Computed values

At the DD-PBE0 on HSE06 geometries level, a Mo-on-In substitution (MoIn) in c-In2O3 (charge +1, spin 1, on the In site with 6 O at a mean 2.19 Å, about C2 symmetry, nucleus: In with 6 O at 2.17 to 2.27 Å, 3.38 Å from the atom with the most spin, mean of 2 alike) (remark: the isotropic part lacks core polarization) shows an isotropic part of the ¹¹⁵In hyperfine interaction of 106 MHz and a ¹¹⁵In dipolar hyperfine coupling T (A∥ = A_iso + 2T) of 1.57 MHz.